## WTaAs2 [Pmn2_1]
r²SCAN results
crystal density: 12.47 g/cm3
average nearest-neighbor distance: 2.554 angstrom
mean nearest-neighbour (NN) distance of tungsten for a coordination number of 8: 2.696 angstrom
mean nearest-neighbour (NN) distance of tantalum for a coordination number of 8: 2.701 angstrom

## Sn3AlAuAg11 [P4/mmm]
SCAN+rVV10 results
remark: doubtful
density of states within about 0.4 eV of the Fermi energy: 0.267 states/eV per atom

## MoZrPdSe6 [Cm]
r²SCAN results
density of states within about 0.4 eV of the Fermi energy: 0.258 states/eV per atom

## famatinite-type Cu3AsSe4, As-site Mo, substituted fraction x = 1/4
GGA-PBEsol results
density of states within about 0.4 eV of the Fermi energy: 0.386 states/eV per atom